Relaxed structures from a DFT study of Pd on Al's site in InAl3As4 (P-43m)

They can include metastable forms and reference structures, such as a clean host or a free molecule. Learned potentials proposed many of the starting structures, and made any amorphous part.

A periodic cell (Al35As48In12Pd, atomic moments summing to 0.6 μB), relaxed in r2SCAN with forces of up to 0.10 eV/Å left:
96
Lattice="5.7807 11.5614 5.7807 5.7807 5.7807 -11.5614 -5.7807 11.5614 -5.7807" pbc="T T T"
As 1.56 18.967 -15.756
Al 2.888 11.576 -14.45
Al -0.002 14.492 -14.446
Al 2.906 17.377 -14.41
As 1.494 15.875 -13.051
As 4.272 13.069 -13.049
As 1.667 21.513 -13.05
In -0.017 11.602 -11.571
Al 2.881 14.468 -11.559
In -0.039 17.431 -11.607
In 5.783 5.899 -11.484
In 5.74 11.522 -11.517
Al 2.982 20.197 -11.494
As 4.157 9.995 -10.103
As 1.488 13.092 -10.051
As 4.294 15.83 -10.059
As -1.512 15.879 -10.076
As 7.293 13.03 -10.043
As 1.512 18.843 -10.047
As 4.309 21.646 -10.031
As 7.292 24.663 -10.042
Al 2.87 5.818 -8.684
Pd 5.805 8.845 -8.678
Al 2.852 11.536 -8.696
Al -2.901 11.578 -8.668
Al 5.789 14.43 -8.672
Al -0.013 14.491 -8.681
Al 2.896 17.327 -8.679
Al 8.679 17.336 -8.656
Al 0.008 20.238 -8.678
Al 5.78 20.237 -8.672
Al 2.887 23.131 -8.672
As 4.248 7.373 -7.342
As 1.47 10.065 -7.285
As 4.275 13.029 -7.314
As -1.515 13.091 -7.294
As 1.518 15.834 -7.285
As 7.278 15.835 -7.285
As 4.257 18.86 -7.3
As 10.042 18.873 -7.285
As 1.498 21.634 -7.287
As 7.242 21.652 -7.317
As 4.254 24.668 -7.299
In 5.801 11.477 -5.865
Al 2.876 2.921 -5.783
Al -2.895 8.705 -5.766
Al 2.859 8.676 -5.789
In -0.012 11.586 -5.781
Al 2.9 14.425 -5.793
Al -2.86 14.503 -5.777
Al 8.675 14.464 -5.78
In 5.755 17.345 -5.798
In 0.041 17.379 -5.787
Al 8.583 20.245 -5.829
Al 2.891 20.253 -5.784
As 1.487 7.288 -4.271
As 4.283 10.046 -4.299
As -1.507 10.086 -4.265
As 7.279 13.036 -4.319
As 1.521 13.059 -4.272
As 4.265 15.831 -4.289
As -1.443 15.856 -4.287
As 10.053 15.874 -4.275
As 1.523 18.882 -4.253
As 7.244 18.858 -4.29
As 4.266 21.647 -4.283
Al -0.003 2.906 -2.882
Al 2.881 5.788 -2.886
Al -0.008 8.678 -2.878
Al 2.904 11.541 -2.898
Al 5.774 14.438 -2.92
Al 0.032 14.455 -2.883
Al -2.84 17.316 -2.894
Al 2.892 17.341 -2.887
Al 5.756 20.244 -2.897
Al 0.008 20.268 -2.867
As 1.496 4.294 -1.493
As 4.281 7.291 -1.511
As 1.527 10.037 -1.499
As -1.447 13.064 -1.483
As 4.269 13.072 -1.519
As 7.27 15.846 -1.53
As 1.513 15.851 -1.49
As -1.497 18.868 -1.502
As 4.253 18.869 -1.504
As 1.49 21.683 -1.457
Al 2.898 8.648 0.016
In 0.047 11.549 0.017
In 5.775 11.579 0.001
Al 2.899 14.457 0.007
In 0.013 17.372 0.01
In 5.769 17.351 -0.013
As 4.279 10.061 1.508
As 1.527 13.075 1.523
As 7.281 13.088 1.507
As 4.275 15.851 1.507

A periodic cell (Al35As48In12Pd, charge +2, atomic moments summing to 0.6 μB), relaxed in r2SCAN:
96
Lattice="5.7807 11.5614 5.7807 5.7807 5.7807 -11.5614 -5.7807 11.5614 -5.7807" pbc="T T T"
Al 2.883 11.558 -14.439
Al -0.007 14.463 -14.446
Al 2.931 17.338 -14.401
As 1.496 15.846 -13.056
As 4.276 24.634 -13.054
As 4.276 13.044 -13.039
In -0.028 11.59 -11.563
Al 2.895 14.463 -11.551
In 0 17.407 -11.599
In 5.761 5.847 -11.516
In 5.797 11.543 -11.517
Al 2.944 20.202 -11.541
As 1.495 13.081 -10.058
As 4.292 15.845 -10.065
As -1.52 15.867 -10.084
As 1.506 18.856 -10.059
As 4.291 21.634 -10.055
As 4.228 9.992 -10.005
As 7.295 13.068 -10.045
As 7.292 24.648 -10.032
Pd 5.787 8.66 -8.674
Al -2.907 11.583 -8.669
Al 0 14.495 -8.678
Al 5.786 14.461 -8.673
Al 2.9 17.343 -8.681
Al 8.669 17.345 -8.664
Al 5.779 20.235 -8.667
Al 2.887 23.117 -8.674
Al 2.851 11.583 -8.641
As 4.215 7.338 -7.332
As 7.343 9.989 -7.325
As 1.467 10.069 -7.293
As -1.512 13.084 -7.293
As 4.279 13.069 -7.299
As 1.516 15.849 -7.29
As 7.278 15.848 -7.281
As 4.251 18.872 -7.298
As 10.051 18.869 -7.28
As 1.498 21.628 -7.284
As 7.262 21.638 -7.275
As 4.252 24.652 -7.298
Al -2.9 8.687 -5.76
Al 2.848 8.732 -5.771
In 5.772 11.531 -5.834
In -0.005 11.599 -5.768
Al -2.849 14.517 -5.793
Al 2.893 14.457 -5.783
Al 8.661 14.458 -5.79
In 5.745 17.349 -5.808
In 0.032 17.382 -5.788
Al 8.614 20.211 -5.794
Al 2.881 20.252 -5.776
As 1.496 7.277 -4.291
As -1.493 10.064 -4.275
As 4.289 10.058 -4.286
As 7.286 13.042 -4.302
As 1.527 13.072 -4.276
As -1.455 15.848 -4.279
As 4.268 15.846 -4.285
As 10.052 15.849 -4.277
As 1.515 18.873 -4.253
As 7.234 18.86 -4.28
As 4.257 21.646 -4.277
As -4.208 13.112 -4.231
Al -0.004 2.906 -2.893
Al 2.895 5.805 -2.892
Al 0.01 8.675 -2.874
Al 5.789 8.682 -2.89
Al 2.9 11.563 -2.891
Al 5.765 14.445 -2.92
Al 0.037 14.46 -2.883
Al 2.886 17.343 -2.885
Al 8.618 17.343 -2.938
Al -2.847 17.351 -2.927
Al 5.736 20.247 -2.891
Al -0.004 20.258 -2.878
As 1.496 4.289 -1.499
As 4.282 7.295 -1.511
As 1.524 10.05 -1.502
As -1.461 13.072 -1.501
As 4.271 13.077 -1.511
As 1.515 15.849 -1.492
As 7.261 15.843 -1.515
As 4.246 18.866 -1.503
As 1.497 21.658 -1.465
Al 2.907 8.674 0.001
In 0.039 11.563 0.015
In 5.776 11.574 -0.004
Al 2.894 14.458 0.004
Al 8.653 14.465 -0.009
In 0.017 17.36 0.009
In 5.745 17.351 -0.008
As 4.276 10.067 1.514
As 1.521 13.082 1.522
As 7.274 13.082 1.508
As 4.267 15.844 1.512

A periodic cell (Al17As24In6Pd, charge +2, net moment 1 μB), relaxed in HSE06:
48
Lattice="-5.7807 -5.7807 5.7807 -5.7807 5.7807 5.7807 -5.7807 0 -11.5614" pbc="T T T"
As -7.404 1.582 -7.335
In -5.716 0.086 -5.874
Al -8.603 -2.827 -5.813
In -11.623 -5.692 -5.693
In -11.579 -0.068 -5.716
Al -8.743 2.955 -5.746
As -7.223 -1.449 -4.34
As -10.086 1.494 -4.28
As -9.952 -4.186 -4.209
As -13.161 -1.585 -4.167
Al -8.611 0.035 -2.977
Pd -11.568 -2.925 -2.881
Al -2.89 -0.015 -2.892
Al -11.565 2.905 -2.892
Al -14.513 0.033 -2.805
As -9.962 -1.591 -1.614
As -7.211 -4.272 -1.519
As -4.266 -1.52 -1.514
As -13.043 1.498 -1.5
As -7.29 1.509 -1.525
As -10.036 4.28 -1.53
In -11.546 -0.07 -0.071
Al -8.601 -2.957 0.005
In -5.801 -0.026 -0.032
Al -8.664 2.888 -0.009
As -10.038 -4.264 1.499
As -13.05 -1.503 1.487
As -7.291 -1.509 1.5
As -1.527 -1.495 1.527
As -10.039 1.455 1.453
As -4.353 1.508 1.518
As -7.292 4.263 1.514
Al -2.966 -0.008 2.843
Al -11.521 2.89 2.833
Al -11.549 -2.897 2.883
Al -5.796 -2.898 2.895
Al -14.379 -0.008 2.937
Al -8.672 -0.017 2.888
Al -5.827 2.89 2.947
As -7.309 -4.262 4.282
As -10.052 -1.511 4.276
As -4.296 -1.506 4.297
As -7.308 1.454 4.328
As -4.344 4.33 4.34
Al -8.741 -2.953 5.778
In -11.541 -0.026 5.805
Al -8.68 2.885 5.794
As -10.057 1.506 7.304

A periodic cell (Al17As24In6Pd, net moment 1 μB), relaxed in HSE06:
48
Lattice="-5.7807 -5.7807 5.7807 -5.7807 5.7807 5.7807 -5.7807 0 -11.5614" pbc="T T T"
As -7.292 -1.45 -10.028
As -10.047 -1.496 -7.275
As -7.442 1.64 -7.248
Al -8.554 -2.861 -5.861
In -5.78 0.116 -5.869
In -11.561 -5.665 -5.699
In -11.596 -0.105 -5.704
Al -8.79 2.924 -5.697
As -9.905 -4.143 -4.312
As -7.222 -1.463 -4.333
As -10.11 1.461 -4.236
Pd -11.566 -3.056 -2.891
Al -14.465 -0.043 -2.862
Al -8.662 -0.044 -2.918
Al -2.891 -0.006 -2.891
Al -11.564 2.91 -2.892
Al -5.795 2.885 -2.913
As -10 -1.643 -1.565
As -7.233 -4.264 -1.502
As -4.267 -1.513 -1.5
As -13.014 1.461 -1.543
As -7.311 1.498 -1.534
As -10.052 4.327 -1.535
In -11.524 -0.104 -0.077
Al -8.616 -2.912 0.017
In -5.806 -0.006 -0.018
Al -8.686 2.903 -0.026
As -10.042 -4.269 1.501
As -13.077 -1.493 1.497
As -7.273 -1.506 1.525
As -10.058 1.47 1.454
As -4.333 1.513 1.502
As -7.293 4.268 1.502
Al -5.772 -2.894 2.912
Al -8.674 0.005 2.89
Al -14.411 0.055 2.881
Al -2.933 0.055 2.9
Al -11.532 2.894 2.854
Al -5.815 2.89 2.928
As -7.304 -4.266 4.281
As -10.072 -1.509 4.255
As -7.288 1.467 4.33
As -4.343 4.314 4.331
Al -8.73 -2.911 5.767
In -11.538 -0.006 5.794
Al -8.659 2.901 5.811
As -7.348 -1.64 7.348
As -10.037 1.497 7.315

A periodic cell (Al17As24In6Pd, charge -1, net moment 2 μB), relaxed in HSE06:
48
Lattice="-5.7807 -5.7807 5.7807 -5.7807 5.7807 5.7807 -5.7807 0 -11.5614" pbc="T T T"
As -7.297 -1.476 -10.035
As -7.388 1.54 -7.306
As -10.075 -1.531 -7.244
In -5.803 0.064 -5.858
Al -8.621 -2.912 -5.781
Al -8.724 2.869 -5.777
In -11.538 -5.715 -5.708
In -11.605 -0.071 -5.706
As -9.958 -4.241 -4.25
As -7.245 -1.484 -4.303
As -10.083 1.486 -4.257
Pd -11.565 -2.938 -2.893
Al -8.641 0.001 -2.899
Al -2.892 0.007 -2.89
Al -11.565 2.893 -2.891
As -9.979 -1.55 -1.57
As -7.258 -4.281 -1.511
As -4.273 -1.506 -1.503
As -13.043 1.487 -1.522
As -7.274 1.53 -1.523
As -10.047 4.3 -1.528
In -11.518 -0.073 -0.08
Al -8.642 -2.877 -0.017
In -5.799 0 -0.006
Al -8.68 2.902 -0.015
As -10.038 -4.277 1.474
As -13.05 -1.53 1.464
As -7.284 -1.504 1.525
As -10.065 1.49 1.473
As -4.306 1.499 1.513
As -7.289 4.277 1.505
Al -11.546 -2.892 2.853
Al -5.803 -2.891 2.927
Al -14.402 -0.005 2.853
Al -8.673 0.018 2.89
Al -2.941 -0.004 2.929
Al -11.55 2.891 2.87
Al -5.796 2.891 2.911
As -7.309 -4.276 4.309
As -10.06 -1.507 4.254
As -7.282 1.49 4.307
As -4.318 4.295 4.302
Al -8.704 -2.875 5.802
In -11.543 -0.001 5.782
Al -8.664 2.901 5.799
As -7.366 -1.544 7.349
As -10.075 1.53 7.304
Al -8.704 0.003 8.679

A periodic cell (Al17As24In6Pd, charge -2, net moment 1 μB), relaxed in HSE06:
48
Lattice="-5.7807 -5.7807 5.7807 -5.7807 5.7807 5.7807 -5.7807 0 -11.5614" pbc="T T T"
As -7.288 -1.45 -10.029
Al -8.67 0.061 -8.6
As -10.039 -1.505 -7.257
As -7.348 1.598 -7.25
Al -8.621 -2.933 -5.798
In -5.855 0.062 -5.813
In -11.504 -5.718 -5.732
In -11.613 -0.069 -5.728
Al -8.738 2.847 -5.742
As -10.013 -4.181 -4.292
As -7.279 -1.503 -4.265
As -10.103 1.465 -4.223
Pd -11.574 -2.883 -2.882
Al -5.794 -2.878 -2.871
Al -2.9 0.015 -2.88
Al -11.572 2.897 -2.88
Al -8.701 -0.051 -2.832
As -7.299 -4.261 -1.481
As -10.006 -1.586 -1.464
As -4.282 -1.49 -1.481
As -13.039 1.465 -1.537
As -7.303 1.53 -1.514
As -10.072 4.33 -1.513
In -11.523 -0.069 -0.039
In -5.807 0.024 0.013
Al -8.704 2.919 -0.012
Al -8.644 -2.847 0.057
As -10.062 -4.28 1.504
As -13.101 -1.502 1.493
As -10.085 1.524 1.501
As -4.285 1.519 1.504
As -7.298 4.291 1.5
As -7.261 -1.481 1.574
Al -14.472 0.062 2.837
Al -11.591 -2.878 2.852
Al -5.772 -2.879 2.946
Al -8.682 0.049 2.901
Al -5.789 2.903 2.894
As -10.1 -1.485 4.229
As -7.299 -4.278 4.298
As -7.277 1.523 4.3
As -4.299 4.277 4.287
Al -8.717 -2.849 5.748
In -11.553 0.023 5.784
Al -8.658 2.919 5.814
As -7.353 -1.581 7.26
As -10.058 1.528 7.314
Al -8.659 -0.051 8.632

A periodic cell (Al17As24In6Pd, charge -3), relaxed in HSE06:
48
Lattice="-5.7807 -5.7807 5.7807 -5.7807 5.7807 5.7807 -5.7807 0 -11.5614" pbc="T T T"
As -7.291 -1.467 -10.034
Al -8.683 0.005 -8.569
As -7.304 1.526 -7.311
As -10.077 -1.537 -7.226
In -5.884 0.018 -5.807
Al -8.677 2.805 -5.809
Al -8.686 -2.975 -5.73
As -10.06 -4.254 -4.229
As -13.092 -1.519 -4.242
As -7.312 -1.518 -4.234
As -10.08 1.496 -4.247
Pd -11.573 -2.883 -2.878
Al -5.814 -2.877 -2.858
Al -2.9 0.031 -2.881
Al -11.573 2.882 -2.881
Al -8.697 -0.003 -2.816
As -7.326 -4.27 -1.494
As -10.043 -1.52 -1.521
As -4.289 -1.481 -1.485
As -13.062 1.496 -1.513
As -7.269 1.56 -1.503
As -10.07 4.311 -1.508
Al -8.697 -2.809 -0.004
In -17.256 0.019 0.042
In -11.515 -0.039 -0.046
In -5.799 0.033 0.027
Al -8.698 2.922 -0.002
As -10.061 -4.286 1.476
As -13.064 -1.536 1.464
As -10.088 1.546 1.521
As -4.258 1.511 1.515
As -7.291 4.301 1.504
As -7.286 -1.483 1.557
Al -11.553 -2.872 2.847
Al -14.461 0.005 2.806
Al -8.682 0.058 2.901
Al -5.77 2.905 2.881
Al -5.807 -2.875 2.953
As -10.072 -1.486 4.247
As -7.3 -4.286 4.324
As -7.276 1.547 4.279
As -4.266 4.263 4.254
Al -8.661 -2.811 5.807
In -11.562 0.032 5.77
In -5.844 -0.036 5.841
Al -8.664 2.922 5.805
As -10.092 1.555 7.302
Al -8.661 -0.004 8.615

A periodic cell (Al17As24In6Pd, charge -2, net moment 1 μB), relaxed in HSE06:
48
Lattice="-5.7807 -5.7807 5.7807 -5.7807 5.7807 5.7807 -5.7807 0 -11.5614" pbc="T T T"
As -7.286 -1.463 -10.033
Al -8.663 0.058 -8.606
As -10.036 -1.506 -7.263
As -7.335 1.596 -7.261
Al -8.632 -2.937 -5.79
In -5.852 0.057 -5.817
Al -8.731 2.844 -5.753
In -11.509 -5.721 -5.73
In -11.608 -0.071 -5.732
As -10.027 -4.182 -4.279
As -7.277 -1.502 -4.273
As -10.099 1.464 -4.232
Al -5.794 -2.879 -2.878
Pd -11.575 -2.834 -2.884
Al -2.904 0.012 -2.882
Al -11.572 2.888 -2.881
Al -5.816 2.902 -2.922
Al -8.701 -0.054 -2.837
As -7.289 -4.268 -1.487
As -9.994 -1.584 -1.452
As -4.287 -1.492 -1.483
As -13.047 1.466 -1.535
As -7.304 1.52 -1.511
As -10.074 4.317 -1.511
In -11.531 -0.072 -0.041
In -5.807 0.018 0.014
Al -8.7 2.915 -0.01
Al -8.639 -2.864 0.058
As -10.07 -4.279 1.509
As -13.104 -1.502 1.495
As -10.087 1.519 1.497
As -4.292 1.512 1.505
As -7.298 4.291 1.502
As -7.264 -1.484 1.571
Al -14.478 0.057 2.843
Al -5.771 -2.88 2.94
Al -8.68 0.049 2.899
Al -5.792 2.901 2.893
As -10.098 -1.485 4.226
As -7.298 -4.281 4.29
As -7.278 1.523 4.303
As -4.308 4.275 4.29
Al -8.724 -2.863 5.742
In -11.556 0.016 5.781
Al -8.665 2.916 5.812
As -7.368 -1.576 7.245
As -10.062 1.519 7.309
Al -8.666 -0.054 8.634

A periodic cell (Al17As24In6Pd, charge +3), relaxed in HSE06:
48
Lattice="-5.7807 -5.7807 5.7807 -5.7807 5.7807 5.7807 -5.7807 0 -11.5614" pbc="T T T"
As -7.3 -1.511 -10.03
As -10.078 -1.504 -7.262
As -7.37 1.565 -7.333
As -10.101 4.324 -7.221
Al -8.623 -2.813 -5.796
In -5.701 0.062 -5.836
In -11.565 -0.041 -5.733
Al -8.719 2.963 -5.74
As -7.241 -1.455 -4.313
As -10.076 1.499 -4.277
As -9.995 -4.191 -4.183
As -13.138 -1.59 -4.175
Al -8.61 0.048 -2.963
Pd -11.567 -2.896 -2.857
Al -2.886 -0.021 -2.885
Al -11.564 2.896 -2.879
Al -14.503 0.035 -2.796
As -9.97 -1.589 -1.586
As -7.221 -4.264 -1.51
As -4.262 -1.523 -1.509
As -13.056 1.506 -1.479
As -7.282 1.511 -1.502
As -10.041 4.265 -1.509
Al -8.6 -2.969 0.041
In -11.558 -0.041 -0.034
In -5.789 -0.037 -0.027
Al -8.658 2.883 0.01
In -0.075 0.064 0.072
As -10.042 -4.269 1.526
As -13.05 -1.497 1.507
As -7.285 -1.503 1.511
As -10.029 1.458 1.473
As -4.339 1.52 1.528
As -7.288 4.259 1.524
Al -2.954 -0.022 2.831
Al -11.525 2.887 2.841
Al -11.55 -2.893 2.901
Al -5.787 -2.9 2.893
Al -8.667 -0.017 2.899
Al -14.395 -0.018 2.97
Al -5.819 2.892 2.958
As -7.299 -4.265 4.276
As -10.05 -1.503 4.282
As -7.308 1.461 4.327
Al -8.735 -2.962 5.761
In -11.545 -0.035 5.818
Al -8.679 2.879 5.794
As -10.053 1.502 7.302

A periodic cell (Al17As24In6Pd, charge -1), relaxed in HSE06:
48
Lattice="-5.7807 -5.7807 5.7807 -5.7807 5.7807 5.7807 -5.7807 0 -11.5614" pbc="T T T"
As -7.273 -1.438 -10.029
Al -8.652 0.11 -8.642
As -9.994 -1.48 -7.29
As -7.366 1.683 -7.225
Al -8.557 -2.902 -5.865
In -5.817 0.105 -5.837
In -11.525 -5.675 -5.728
In -11.599 -0.119 -5.735
Al -8.785 2.882 -5.696
As -9.978 -4.096 -4.335
As -7.242 -1.492 -4.312
As -10.113 1.423 -4.221
Pd -11.566 -2.898 -2.891
Al -8.699 -0.106 -2.864
Al -2.892 -0.015 -2.89
Al -11.563 2.894 -2.892
Al -5.84 2.889 -2.929
As -13.01 1.425 -1.561
As -7.259 -4.26 -1.482
As -4.267 -1.517 -1.488
As -7.329 1.488 -1.53
As -10.071 4.34 -1.534
As -9.981 -1.683 -1.447
In -11.521 -0.118 -0.051
In -5.805 0 -0.01
Al -8.703 2.908 -0.033
Al -8.593 -2.902 0.095
As -10.056 -4.281 1.526
As -13.129 -1.476 1.509
As -10.07 1.487 1.469
As -4.308 1.52 1.482
As -7.295 4.264 1.49
As -7.235 -1.496 1.572
Al -5.728 -2.89 2.928
Al -8.674 0.022 2.891
Al -14.474 0.11 2.861
Al -11.548 2.892 2.878
Al -5.8 2.889 2.906
As -10.111 -1.5 4.21
As -7.289 -4.28 4.256
As -7.278 1.486 4.315
As -4.322 4.287 4.311
Al -8.752 -2.903 5.688
In -11.539 0 5.788
Al -8.644 2.907 5.818
As -7.366 -1.679 7.226
As -10.019 1.486 7.313
Al -8.646 -0.104 8.644

A periodic cell (Al17As24In6Pd, charge +1, net moment 2 μB), relaxed in HSE06:
48
Lattice="-5.7807 -5.7807 5.7807 -5.7807 5.7807 5.7807 -5.7807 0 -11.5614" pbc="T T T"
As -7.288 -1.484 -10.041
As -10.035 -1.482 -7.295
As -7.342 1.598 -7.258
Al -8.608 -2.847 -5.835
In -11.565 -0.052 -5.761
In -5.748 0.054 -5.817
Al -8.737 2.936 -5.724
As -10.011 -4.177 -4.296
As -7.252 -1.483 -4.308
As -10.086 1.475 -4.261
Pd -11.568 -2.896 -2.885
Al -14.458 -0.027 -2.857
Al -8.667 -0.025 -2.924
Al -2.89 -0.018 -2.891
Al -11.564 2.898 -2.89
Al -5.806 2.887 -2.896
As -7.249 -4.266 -1.497
As -10.008 -1.598 -1.493
As -4.267 -1.519 -1.502
As -13.043 1.478 -1.518
As -7.311 1.487 -1.52
As -10.054 4.294 -1.523
In -11.558 -0.05 -0.024
In -5.794 -0.016 -0.019
Al -8.677 2.89 -0.015
Al -8.616 -2.938 0.053
As -10.055 -4.273 1.525
As -13.09 -1.478 1.517
As -7.27 -1.505 1.524
As -10.049 1.48 1.478
As -4.317 1.514 1.497
As -7.293 4.263 1.501
Al -5.758 -2.894 2.893
Al -14.448 0.05 2.92
Al -8.673 -0.006 2.889
Al -2.897 0.048 2.859
Al -11.54 2.888 2.869
Al -5.808 2.887 2.913
As -7.29 -4.27 4.256
As -10.074 -1.508 4.255
As -7.297 1.478 4.305
As -4.313 4.296 4.308
Al -8.729 -2.938 5.73
In -5.812 -5.725 5.811
In -11.548 -0.015 5.793
Al -8.667 2.889 5.798
As -7.338 -1.598 7.276
As -10.035 1.486 7.3

A periodic cell (Al17As24In6Pd, charge +1), relaxed in HSE06:
48
Lattice="-5.7807 -5.7807 5.7807 -5.7807 5.7807 5.7807 -5.7807 0 -11.5614" pbc="T T T"
As -7.306 -1.479 -10.026
As -10.065 -1.523 -7.252
As -7.446 1.601 -7.349
In -5.74 0.124 -5.912
Al -8.573 -2.846 -5.8
Al -8.774 2.937 -5.757
In -11.602 -5.654 -5.655
In -11.579 -0.107 -5.685
As -7.195 -1.422 -4.352
As -10.089 1.482 -4.267
As -9.906 -4.175 -4.2
Al -8.607 0.022 -2.958
Pd -11.567 -2.94 -2.886
Al -2.89 -0.002 -2.89
Al -11.565 2.902 -2.891
As -9.939 -1.599 -1.625
As -7.197 -4.292 -1.506
As -4.265 -1.523 -1.519
As -13.04 1.485 -1.512
As -7.297 1.517 -1.523
As -10.037 4.297 -1.538
In -11.545 -0.108 -0.103
Al -8.597 -2.945 -0.011
In -5.809 -0.024 -0.038
Al -8.683 2.893 -0.008
As -10.06 1.44 1.445
As -10.042 -4.26 1.484
As -13.059 -1.52 1.473
As -7.29 -1.506 1.498
As -4.367 1.488 1.506
As -7.294 4.262 1.518
Al -11.53 2.889 2.835
Al -11.552 -2.895 2.882
Al -5.795 -2.893 2.897
Al -14.364 -0.001 2.916
Al -8.673 -0.013 2.89
Al -2.979 -0.001 2.865
Al -5.818 2.888 2.945
As -7.304 -4.255 4.299
As -10.053 -1.511 4.279
As -7.287 1.439 4.336
As -4.371 4.356 4.351
Al -8.746 -2.94 5.797
In -11.53 -0.024 5.812
Al -8.661 2.893 5.791
As -10.049 1.519 7.304
As -7.406 -1.59 7.405
Al -8.739 0.023 8.738

A periodic cell (Al17As24In6Pd, net moment 1 μB), relaxed in HSE06:
48
Lattice="-5.7807 -5.7807 5.7807 -5.7807 5.7807 5.7807 -5.7807 0 -11.5614" pbc="T T T"
In -5.788 0.008 -11.549
As -10.063 -1.507 -7.277
As -7.31 1.495 -7.278
Al -8.668 -2.886 -5.779
In -11.566 -0.009 -5.771
In -5.77 0.003 -5.794
Al -8.679 2.894 -5.779
As -10.042 -4.276 -4.272
As -7.284 -1.501 -4.278
As -10.063 1.504 -4.277
Pd -11.569 -2.896 -2.884
Al -14.459 0.01 -2.879
Al -8.665 0.011 -2.903
Al -2.893 -0.003 -2.892
Al -11.565 2.886 -2.891
As -7.277 -4.276 -1.505
As -10.034 -1.506 -1.513
As -4.274 -1.51 -1.504
As -13.066 1.507 -1.501
As -7.282 1.513 -1.51
As -10.053 4.273 -1.513
Al -8.665 -2.897 0
In -11.557 -0.011 -0.016
In -5.788 -0.006 -0.005
Al -8.672 2.891 -0.004
As -10.053 -4.276 1.501
As -13.063 -1.505 1.497
As -7.289 -1.507 1.511
As -1.51 -1.504 1.51
As -10.055 1.504 1.501
As -4.287 1.503 1.504
As -7.286 4.273 1.505
Al -11.558 -2.889 2.88
Al -5.788 -2.891 2.9
Al -14.444 0 2.894
Al -8.672 0.003 2.889
Al -2.902 -0.001 2.886
Al -11.561 2.891 2.885
Al -5.784 2.89 2.895
As -7.294 -4.278 4.279
As -10.053 -1.509 4.269
As -7.291 1.504 4.279
As -4.28 4.28 4.279
Al -8.678 -2.897 5.783
In -11.555 -0.007 5.78
Al -8.673 2.888 5.788
As -7.307 -1.503 7.292
As -10.066 1.509 7.291

A periodic cell (Al17As24In6Pd, charge +2, net moment 1 μB), relaxed in DD-RSH-CAM:
48
Lattice="-5.7807 -5.7807 5.7807 -5.7807 5.7807 5.7807 -5.7807 0 -11.5614" pbc="T T T"
As -7.411 1.59 -7.341
In -5.721 0.093 -5.881
Al -8.602 -2.827 -5.813
In -11.618 -5.684 -5.685
In -11.583 -0.076 -5.709
Al -8.744 2.955 -5.746
As -7.221 -1.448 -4.341
As -10.086 1.494 -4.279
As -9.945 -4.177 -4.202
As -13.167 -1.593 -4.159
Al -8.611 0.034 -2.977
Pd -11.569 -2.927 -2.881
Al -2.89 -0.015 -2.892
Al -11.565 2.905 -2.891
Al -14.513 0.032 -2.804
As -9.956 -1.599 -1.623
As -7.212 -4.271 -1.521
As -4.265 -1.522 -1.515
As -13.043 1.498 -1.5
As -7.291 1.511 -1.526
As -10.036 4.28 -1.529
In -11.542 -0.077 -0.078
Al -8.602 -2.956 0.004
In -5.801 -0.026 -0.032
Al -8.665 2.887 -0.009
As -10.037 -4.265 1.499
As -13.051 -1.504 1.487
As -7.292 -1.51 1.502
As -1.526 -1.494 1.527
As -10.04 1.453 1.451
As -4.353 1.51 1.519
As -7.292 4.261 1.515
Al -2.966 -0.008 2.844
Al -11.522 2.89 2.831
Al -11.548 -2.896 2.882
Al -5.796 -2.898 2.897
Al -14.38 -0.008 2.937
Al -8.672 -0.016 2.889
Al -5.827 2.89 2.949
As -7.309 -4.263 4.283
As -10.051 -1.512 4.274
As -4.295 -1.506 4.297
As -7.306 1.452 4.33
As -4.345 4.332 4.341
Al -8.74 -2.952 5.778
In -11.54 -0.025 5.805
Al -8.679 2.885 5.794
As -10.056 1.508 7.306

A periodic cell (Al17As24In6Pd, net moment 1 μB), relaxed in DD-RSH-CAM:
48
Lattice="-5.7807 -5.7807 5.7807 -5.7807 5.7807 5.7807 -5.7807 0 -11.5614" pbc="T T T"
As -7.293 -1.45 -10.028
As -10.045 -1.497 -7.276
As -7.45 1.645 -7.248
Al -8.549 -2.86 -5.864
In -5.782 0.12 -5.874
In -11.56 -5.66 -5.694
In -11.597 -0.108 -5.701
Al -8.794 2.926 -5.695
As -9.897 -4.137 -4.311
As -7.221 -1.461 -4.334
As -13.129 -1.644 -4.207
As -10.111 1.46 -4.234
Pd -11.567 -3.065 -2.891
Al -14.465 -0.044 -2.862
Al -8.662 -0.045 -2.917
Al -2.891 -0.006 -2.89
Al -11.564 2.911 -2.892
Al -5.795 2.884 -2.914
As -10 -1.648 -1.572
As -7.233 -4.263 -1.502
As -4.266 -1.516 -1.501
As -13.013 1.46 -1.545
As -7.311 1.499 -1.535
As -10.051 4.326 -1.536
In -11.523 -0.107 -0.081
Al -8.618 -2.91 0.016
In -5.806 -0.006 -0.019
Al -8.686 2.903 -0.027
As -10.041 -4.268 1.5
As -13.078 -1.493 1.498
As -7.273 -1.506 1.526
As -10.059 1.469 1.454
As -4.333 1.515 1.502
As -7.294 4.267 1.503
Al -5.772 -2.894 2.913
Al -8.674 0.005 2.89
Al -14.411 0.056 2.882
Al -2.934 0.055 2.9
Al -11.533 2.894 2.853
Al -5.815 2.89 2.929
As -7.305 -4.266 4.282
As -10.071 -1.511 4.253
As -7.288 1.466 4.331
As -4.345 4.316 4.332
Al -8.729 -2.91 5.768
In -11.537 -0.006 5.794
Al -8.659 2.901 5.811
As -10.037 1.499 7.316
